Computed values

- *SiHN(C(CH<sub>3</sub>)(NCH<sub>3</sub>))(CH<sub>3</sub>) → *Me-amd + *SiH over Ni(111), Me-amd: N,N'-dimethylacetamidinate: optB88-vdW//rev-vdW-DF2 (remark: the same calculation in rev-vdW-DF2 missed its lab check) intrinsic activation energy of the surface step, from the adsorbed reactant 0.20 eV
- decomposition of chemisorbed or physisorbed AlH<sub>2</sub>Cl to surface-bound AlHCl and H on Al/Ni-terminated NiAl(110): rev-vdW-DF2 (remark: this method missed its lab check) intrinsic activation energy of the surface step, from the adsorbed reactant 0.02 eV, apparent activation barrier, referenced to the gas-phase reactant -1.95 eV
- decomposition of the AlH adsorbate to Al and H adatoms on copper (111): optB88-vdW//rev-vdW-DF2 (remark: the same calculation in rev-vdW-DF2 missed its lab check) intrinsic activation energy of the surface step, from the adsorbed reactant 0.60 eV
- IrF(ads) → Ir(ads) + F(ads) on O-covered Ir(111) (7.8 O atoms/nm²), 1.03 nm² of surface per periodic cell: rev-vdW-DF2 (remark: this method missed its lab check on clean surfaces' barriers; the barrier may be too high, as the path starts above the reactants' lowest state) intrinsic activation energy of the surface step, from the adsorbed reactant 0.93 eV, reverse E<sub>a</sub> relative to isolated adsorbed products 0.77 eV, difference in gas-referenced transition-state energy between the covered and clean surfaces (covered − clean) 0.55 eV
- reaction RhO(chd)* → Rh(chd)* + O* on Rh(111), chd: 1,3-cyclohexadiene: optB88-vdW//rev-vdW-DF2 (remark: the same calculation in rev-vdW-DF2 missed its lab check) intrinsic activation energy of the surface step, from the adsorbed reactant 0.08 eV
- cyclo[CH(CH<sub>2</sub>CH<sub>3</sub>)CH<sub>2</sub>CH<sub>2</sub>CH<sub>2</sub>CH<sub>2</sub>]* + * → cyclo[C(CH<sub>2</sub>CH<sub>3</sub>)CH<sub>2</sub>CH<sub>2</sub>CH<sub>2</sub>CH<sub>2</sub>]* + H* over Mo(110): r2SCAN+rVV10//rev-vdW-DF2 (remark: the same calculation in rev-vdW-DF2 missed its lab check) intrinsic activation energy of the surface step, from the adsorbed reactant 0.78 eV, apparent activation barrier, referenced to the gas-phase reactant -0.11 eV
- the reaction CH3CH2CH2CH3* → CH3CH2CH2CH2* + H* on Si-terminated tetragonal WSi2(112): rev-vdW-DF2 (remark: this method missed its lab check) intrinsic activation energy of the surface step, from the adsorbed reactant 1.33 eV, apparent activation barrier, referenced to the gas-phase reactant 0.93 eV
- decomposition of chemisorbed or physisorbed PF<sub>3</sub> to surface-bound PF<sub>2</sub> and F on Ni/Si-terminated NiSi(111): optB88-vdW//rev-vdW-DF2 (remark: the same calculation in rev-vdW-DF2 missed its lab check) intrinsic activation energy of the surface step, from the adsorbed reactant 0.70 eV, apparent activation barrier, referenced to the gas-phase reactant -0.12 eV
- surface reaction HCO_ads → CO_ads + H_ads on single-crystal Pt(111): RPBE//rev-vdW-DF2 intrinsic activation energy of the surface step, from the adsorbed reactant 0.33 eV
- surface reaction CHCH(O)CHC_ads → CCHCH(C)O_ads + H_ads on single-crystal Ru(0001): rev-vdW-DF2 (remark: this method missed its lab check) intrinsic activation energy of the surface step, from the adsorbed reactant 0.37 eV
- CH<sub>3</sub>NC(CH<sub>2</sub>)NCH<sub>3</sub>* → CH<sub>3</sub>NCCH<sub>2</sub>* + CH<sub>3</sub>N* over the Si-terminated (011) facet of IrSi (b < a < c): r2SCAN+rVV10//rev-vdW-DF2 (remark: the same calculation in rev-vdW-DF2 missed its lab check) intrinsic activation energy of the surface step, from the adsorbed reactant 1.15 eV
- decomposition of chemisorbed or physisorbed AlFI<sub>2</sub> to surface-bound AlFI and I on Al/Ir-terminated IrAl(110): optB88-vdW//rev-vdW-DF2 (remark: the same calculation in rev-vdW-DF2 missed its lab check) intrinsic activation energy of the surface step, from the adsorbed reactant 0.05 eV, apparent activation barrier, referenced to the gas-phase reactant -3.04 eV
- breakup of surface-bound Al(CH<sub>3</sub>CH(CH<sub>2</sub>)CH<sub>3</sub>)Br<sub>2</sub> into surface-bound Al(CH<sub>3</sub>CH(CH<sub>2</sub>)CH<sub>3</sub>)Br and one Br adatom on aluminum-terminated gamma-TiAl(110): rev-vdW-DF2 (remark: this method missed its lab check; the top lies below the separated reactants or products) intrinsic activation energy of the surface step, from the adsorbed reactant 0.10 eV, apparent activation barrier, referenced to the gas-phase reactant -1.86 eV
- SiH<sub>3</sub>SiHSiH<sub>3</sub>* → SiH<sub>3</sub>SiH* + SiH<sub>3</sub>* on Ni-terminated δ-Ni<sub>2</sub>Si(100) (b < a < c): optB88-vdW//rev-vdW-DF2 (remark: the same calculation in rev-vdW-DF2 missed its lab check; a bond is so stretched that an adsorbate may be little more than its pieces; the barrier may be too low, as DFT didn't follow the whole path; only an estimate, as no saddle converged) intrinsic activation energy of the surface step, from the adsorbed reactant 0.41 eV
- rearrangement of the cyclic adsorbate C(CH)CCCHCH to adsorbed CHCCHCHCC on the silicon-terminated (011) facet of PtSi in the b < a < c setting: RPBE//rev-vdW-DF2 intrinsic activation energy of the surface step, from the adsorbed reactant 2.50 eV
- the reaction CCCC* → CCC* + C* on Si-terminated C54-TiSi2(111): rev-vdW-DF2 (remark: this method missed its lab check; the surface itself rearranges) intrinsic activation energy of the surface step, from the adsorbed reactant 1.16 eV
- bond scission in SiH<sub>2</sub>N(C(CH<sub>3</sub>)(NCH(CH<sub>3</sub>)<sub>2</sub>))(CH(CH<sub>3</sub>)<sub>2</sub>)* giving iPr-amd* + SiH<sub>2</sub>* on CoSi(100) with mixed Co/Si termination, iPr-amd: N,N'-diisopropylacetamidinate: r2SCAN+rVV10//rev-vdW-DF2 (remark: the same calculation in rev-vdW-DF2 missed its lab check; the slab's lower magnetic state isn't used) intrinsic activation energy of the surface step, from the adsorbed reactant 0.06 eV
- the reaction SiCl2SiCl3* → SiCl3* + SiCl2* on Si-terminated tetragonal MoSi2(112) precovered with 7.3 N per nm², 1.24 nm² cell: optB88-vdW//rev-vdW-DF2 (remark: the same calculation in rev-vdW-DF2 missed its lab check on clean surfaces' barriers; the surface itself rearranges; the layer has a lower arrangement that the search missed; may include a further rebuilding of the surface; a lower path, on which other bonds change too, may exist) intrinsic activation energy of the surface step, from the adsorbed reactant 1.46 eV
- CH<sub>2</sub>OH* → CH<sub>2</sub>* + OH* on Si-terminated TaSi<sub>2</sub>(10-12): r2SCAN+rVV10//rev-vdW-DF2 (remark: the same calculation in rev-vdW-DF2 missed its lab check) intrinsic activation energy of the surface step, from the adsorbed reactant 0.83 eV
- decomposition of the NH adsorbate to H and N adatoms on tungsten (110): optB88-vdW//rev-vdW-DF2 (remark: the same calculation in rev-vdW-DF2 missed its lab check) intrinsic activation energy of the surface step, from the adsorbed reactant 1.29 eV
- H atom transfer from adsorbed CHC to the Si-terminated Mo<sub>5</sub>Si<sub>3</sub>(110) surface, leaving C2*: RPBE//rev-vdW-DF2 (remark: the barrier may be far too high, as the path may not begin at the reactant's lowest pose) intrinsic activation energy of the surface step, from the adsorbed reactant 1.75 eV
- MoO(NH)* → Mo(NH)* + O* on the Mo/N-terminated β-Mo<sub>2</sub>N(001) surface: optB88-vdW//rev-vdW-DF2 (remark: the same calculation in rev-vdW-DF2 missed its lab check; the saddle has no imaginary mode on a rigid slab) intrinsic activation energy of the surface step, from the adsorbed reactant 2.06 eV
- the reaction Ni(Me-amd)2* → Ni(Me-amd)* + Me-amd* on Si-terminated NiSi2(111), Me-amd: N,N'-dimethylacetamidinate: r2SCAN+rVV10//rev-vdW-DF2 (remark: the same calculation in rev-vdW-DF2 missed its lab check) intrinsic activation energy of the surface step, from the adsorbed reactant 0.52 eV, apparent activation barrier, referenced to the gas-phase reactant -3.77 eV
- CH<sub>3</sub>CH(CH<sub>2</sub>)CH<sub>3</sub> ligand detachment from Rh(CH<sub>3</sub>CH(CH<sub>2</sub>)CH<sub>3</sub>)(CO)<sub>2</sub>* to give Rh(CO)<sub>2</sub>* and CH<sub>3</sub>CH(CH<sub>2</sub>)CH<sub>3</sub>* on the Al/Rh termination of RhAl(110): optB88-vdW//rev-vdW-DF2 (remark: the same calculation in rev-vdW-DF2 missed its lab check) intrinsic activation energy of the surface step, from the adsorbed reactant 0.61 eV
- loss of one H from SiH<sub>3</sub>OC(CH<sub>3</sub>)(CHC(CH<sub>3</sub>)(O))* to form SiH<sub>2</sub>OC(CH<sub>3</sub>)(CHC(CH<sub>3</sub>)(O))* and H* on Si-terminated CoSi<sub>2</sub>(111): rev-vdW-DF2 (remark: this method missed its lab check; a lower, chelated state may have been missed; the saddle is mainly another motion than the bond's breaking) intrinsic activation energy of the surface step, from the adsorbed reactant 0.26 eV
- decomposition of adsorbed CH<sub>2</sub>OH to adsorbed CHOH and adsorbed H on the nitrogen-terminated (10-11) face of ε-TaN: optB88-vdW//rev-vdW-DF2 (remark: the same calculation in rev-vdW-DF2 missed its lab check) intrinsic activation energy of the surface step, from the adsorbed reactant 0.84 eV
- the reaction Al(CH3)F* → AlF* + CH3* on Al-terminated RuAl(100): optB88-vdW//rev-vdW-DF2 (remark: the same calculation in rev-vdW-DF2 missed its lab check) intrinsic activation energy of the surface step, from the adsorbed reactant 0.54 eV
- Br atom transfer from adsorbed MoOBr<sub>2</sub> to the Si-terminated Mo<sub>3</sub>Si(110) surface, leaving MoOBr*: optB88-vdW//rev-vdW-DF2 (remark: the same calculation in rev-vdW-DF2 missed its lab check) intrinsic activation energy of the surface step, from the adsorbed reactant 0.17 eV
- RuF<sub>2</sub>(a) → RuF(a) + F(a) on the (110) face of CsCl-prototype RuSi terminated by both Ru and Si: RPBE//rev-vdW-DF2 intrinsic activation energy of the surface step, from the adsorbed reactant 0.21 eV
- decomposition of chemisorbed or physisorbed CHNH<sub>2</sub> to surface-bound CNH<sub>2</sub> and H on Si/Ti-terminated Ti<sub>5</sub>Si<sub>3</sub>(0001): r2SCAN+rVV10//rev-vdW-DF2 (remark: the same calculation in rev-vdW-DF2 missed its lab check; run without spin, with rev-vdW-DF2's change with spin added; the program warned about an electronic state) intrinsic activation energy of the surface step, from the adsorbed reactant 0.77 eV